First-principles data

When the initial uptake of HfCl4 after the inhibitor 1,2,4-triazole (100 Pa; a full layer wherever it stays) on bare W(110) versus amorphous Si3N4 with 4.3 NH2 and 4.3 NH per nm² (precursor at 10 Pa) is calculated with transition-state theory on r²SCAN+rVV10 (no better than guessing on published processes) (remark: this method missed its lab check on sticking probabilities; first steps on ideal surfaces, not a film's selectivity; one patch of a glass that a learned potential made; the limits are for a further step that takes 1 s or no time; the slab has a lower form; this approach missed its lab check on selectivity; uptake on Si3N4 may be too high; uptake on W(110) may be too high), the lower limit of log10 of the uptake rate on W(110) over that on Si3N4 (350 °C) is -1.7 and the upper limit of log10 of the uptake rate on W(110) over that on Si3N4 (350 °C) is 0.0.